First-principles data

- NiCu₃Al₈ in C2: DFT (PBEsol) (remark: doubtful: it includes the strain energy of another functional's geometry) enthalpy of formation -0.25 eV/atom
- B19 TiPd: r2SCAN meta-GGA enthalpy of formation -0.55 eV/atom
- RuCuAl₄ in I422: r2SCAN meta-GGA (remark: doubtful: it includes the strain energy of another functional's geometry) enthalpy of formation -0.32 eV/atom
- AuAgCu₂ in P4/mmm: DFT (PBEsol) enthalpy of formation 0.00 eV/atom
- LaYLu2O6 in Pm: SCAN (remark: doubtful: it includes the strain energy of another functional's geometry) enthalpy of formation -3.82 eV/atom
- Li₂CdSn in P6̄m2: r2SCAN meta-GGA enthalpy of formation 0.04 eV/atom
- Ba3SiS in Pm-3m: SevenNet-0 (machine-learned potential) enthalpy of formation -0.71 eV/atom
- InGa₂AlAs₄ in Cm: DFT-LDA enthalpy of formation -0.30 eV/atom
- RhCu in R3̄m: DFT (PBEsol) enthalpy of formation 0.08 eV/atom
- Sn₂Sb₂Te₅ in R3m: r²SCAN+rVV10 enthalpy of formation -0.18 eV/atom
- CrWVO₆ in P4̄2₁m: DFT (PBE) (remark: doubtful: it includes the strain energy of another functional's geometry) enthalpy of formation -2.15 eV/atom
- K₂TaNbO₆ in P4mm: DFT (PBEsol) enthalpy of formation -2.70 eV/atom